DFT results

a-InGaZnO₄ obtained at a quenching rate of 270 K ps⁻¹, Ga atom (bonded to 4 O; 2.42 Å from the defect) at interstitial H (charge -1; as a hydroxyl; nearest metals Ga at 2.4 Å, In at 2.5 Å, Zn at 2.5 Å, In at 2.8 Å and In at 2.8 Å) | HSE06 on r2SCAN geometries (remark: such values missed their lab check; a learned potential made the glass; metals trap two of the electrons, and in HSE06 such forms are almost never as stable as charge +1; includes a lasting rearrangement of the glass) | gallium-71 quadrupolar coupling C_Q 22.0 MHz